DFT results

- Mg$_2$HgZn$_2$S$_5$ (R3m, #160): r2SCAN meta-GGA hole effective mass (harmonic mean over directions) 0.557 m0
- CsCu$_3$SSe (P3m1, #156): r2SCAN+SOC hole effective mass (harmonic mean over directions) 0.653 m0
- SrBePH (P3m1, #156): DFT-LDA hole effective mass (harmonic mean over directions) 0.482 m0
- Sc$_2$In$_2$Y$_3$N$_7$ (R3m, #160): r2SCAN meta-GGA hole effective mass (harmonic mean over directions) 0.627 m0